{"compound": "gaseous NbO(NH2)", "system": "name: amidooxoniobium", "method": "ωB97M-V//ωB97X-D3(BJ)", "contribution of niobium 4d atomic orbitals to the molecular orbital that loses an electron on vertical ionization [%]": 54, "contribution of niobium 5s atomic orbitals to the molecular orbital that loses an electron on vertical ionization [%]": 26, "contribution of oxygen 2p atomic orbitals to the molecular orbital that loses an electron on vertical ionization [%]": 6, "contribution of nitrogen 2p atomic orbitals to the molecular orbital that loses an electron on vertical ionization [%]": 5, "fraction of the orbital vacated by vertical ionization not spanned by the occupied free-atom shells [%]": 9, "RMS radius of the orbital vacated by vertical ionization [Å]": 1.6}
{"compound": "gaseous Nb(NtBu)(NEt2)2", "system": "name: (tert-butylimido)bis(diethylamido)niobium", "method": "ωB97M-V//ωB97X-D3(BJ)", "contribution of niobium 4d atomic orbitals to the molecular orbital that loses an electron on vertical ionization [%]": 67, "contribution of niobium 5s atomic orbitals to the molecular orbital that loses an electron on vertical ionization [%]": 24, "contribution of nitrogen 2p atomic orbitals to the molecular orbital that loses an electron on vertical ionization [%]": 4, "RMS radius of the orbital vacated by vertical ionization [Å]": 1.6}